compound & symmetry & theory & calculated direct gap E$_{g}$,dir [eV] \\
\hline
Zn$_{5}$SSe$_{3}$Te & #160 & DD-r2SCANH & 1.713 \\
delafossite AgAlO$_{2}$ & #166 & mTASK & 3.932 \\